Computed values

Gd₂Si₂O₇ (space group C2/m, monoclinic) (biaxial ε∥ = -0.75%, (100) plane) was studied in MACE-MPA-0 (machine-learned potential), where its minimum optical phonon frequency ω_min at the Γ point (imaginary modes negative) equals 68.86 1/cm.

TaRuAs (space group F4̄3m, cubic) was studied in DFT-PBEsol, where its minimum optical phonon frequency ω_min at the Γ point (imaginary modes negative) equals 181.2 1/cm and its extraordinary minus ordinary refractive index equals 0.000.

MoCu₄Al₃ (space group P4/mmm, tetragonal) was studied in hybrid DFT (HSE06), where its minimum optical phonon frequency ω_min at the Γ point (imaginary modes negative) equals 118.9 1/cm.

Al₄BP₅ (space group I4̄m2, tetragonal) was studied in DFT-PBEsol, where its minimum optical phonon frequency ω_min at the Γ point (imaginary modes negative) equals 95.62 1/cm, its average κL at 300 K equals 32.80 W/mK, its lattice thermal conductivity κ⊥ (normal to c) at 300 K equals 35.51 W/mK and its directionally averaged lattice thermal conductivity at 300 K without isotope scattering equals 32.92 W/mK.

KB₃S₅ (space group P1, triclinic) (uniaxial strain ε = +1.2% along [010]) was studied in hybrid DFT (HSE06), where its minimum optical phonon frequency ω_min at the Γ point (imaginary modes negative) equals 62.76 1/cm.

Within DFT (LDA), ScRh₂Si₂ (space group I4/mmm, tetragonal) is found to have a minimum optical phonon frequency ω_min at the Γ point (imaginary modes negative) of 144.9 1/cm.

Within DFT (r2SCAN), ordered SrTa₀.₅Nb₀.₅F₇ (space group Pm, monoclinic) (biaxial ε∥ = +1.5%, (001) plane) is found to have a minimum optical phonon frequency ω_min at the Γ point (imaginary modes negative) of 51.25 1/cm, an average electronic part of the relative permittivity of 2.411 and a directionally averaged long-wavelength refractive index of 1.553.

Fe₆ZnSi (space group P4/mmm, tetragonal) was studied in DFT-PBEsol, where its minimum optical phonon frequency ω_min at the Γ point (imaginary modes negative) equals 92.83 1/cm.

Within AM05, Ni2AuGa (space group Fm-3m) is found to have a minimum optical phonon frequency ω_min at the Γ point (imaginary modes negative) of 153.1 1/cm.

Within DFT-PBEsol, ordered Sc₀.₂Al₀.₈N (space group I4̄m2, tetragonal) is found to have a minimum optical phonon frequency ω_min at the Γ point (imaginary modes negative) of 142.4 1/cm.

Within HISS, Al₃N₂Sb (space group I4̄m2, tetragonal) is found to have a minimum optical phonon frequency ω_min at the Γ point (imaginary modes negative) of -109.8 1/cm.

Rh2Sn3Ge (space group Fmm2) was studied in DFT (r2SCAN), where its minimum optical phonon frequency ω_min at the Γ point (imaginary modes negative) equals 56.25 1/cm.

Within MACE-MPA-0 (machine-learned potential), ordered W₀.₅Mo₀.₅Si₀.₅Ge₁.₅ (space group Cm, monoclinic) is found to have a minimum optical phonon frequency ω_min at the Γ point (imaginary modes negative) of 122.6 1/cm.

CuInSiS₄ (space group I4̄, tetragonal) (biaxial ε∥ = -0.5%, (001) plane) was studied in r²SCAN+D4, where its minimum optical phonon frequency ω_min at the Γ point (imaginary modes negative) equals 85.61 1/cm, its average electronic part of the relative permittivity equals 6.240 and its directionally averaged long-wavelength refractive index equals 2.498.

Sn₃Ge₄C (space group P3m1, trigonal) (uniaxial strain ε = +2% along [0001]) was studied in DFT-PBEsol, where its minimum optical phonon frequency ω_min at the Γ point (imaginary modes negative) equals 34.79 1/cm.

ordered Ga₀.₄Al₀.₆P₀.₆As₀.₄ (space group Imm2, orthorhombic) was studied in GFN1-xTB (tight binding), where its minimum optical phonon frequency ω_min at the Γ point (imaginary modes negative) equals 67.25 1/cm.

Ti2Co3Al (space group R-3m) (on the lattice of Sc2Co3Al) was studied in DFT (r2SCAN), where its minimum optical phonon frequency ω_min at the Γ point (imaginary modes negative) equals 27.19 1/cm.

FrCs₃Cl₄ (space group Cmmm, orthorhombic) was studied in hybrid DFT (HSE06), where its minimum optical phonon frequency ω_min at the Γ point (imaginary modes negative) equals 29.05 1/cm.

Within PET-OMAD-S (machine-learned potential), Sb3Se2 (space group R-3m) is found to have a minimum optical phonon frequency ω_min at the Γ point (imaginary modes negative) of 57.68 1/cm.

D022 VAl3 (space group I4/mmm) (+2.25% shear strain between [100] and [001]) was studied in DFT (r2SCAN), where its minimum optical phonon frequency ω_min at the Γ point (imaginary modes negative) equals 228.4 1/cm.

Within rVV10, GeC₂N₂S₂ (space group P1̄, triclinic) (constrained to the SnC₂N₂S₂ lattice) is found to have a minimum optical phonon frequency ω_min at the Γ point (imaginary modes negative) of 31.33 1/cm.

Ta₂Mn₃Be (space group R3̄m, rhombohedral) was studied in DFT-PBEsol, where its minimum optical phonon frequency ω_min at the Γ point (imaginary modes negative) equals 119.5 1/cm.

Within SG4, GaAs (uniaxial strain ε = +1.2% along [111]) is found to have a minimum optical phonon frequency ω_min at the Γ point (imaginary modes negative) of 259.5 1/cm.

Al5P3As2 (space group I-4m2) was studied in PET-OMat-S (machine-learned potential), where its minimum optical phonon frequency ω_min at the Γ point (imaginary modes negative) equals 76.98 1/cm, its average κL at 300 K equals 40.48 W/mK, its lattice thermal conductivity κ⊥ (normal to c) at 300 K equals 48.45 W/mK and its directionally averaged lattice thermal conductivity at 300 K without isotope scattering equals 40.48 W/mK.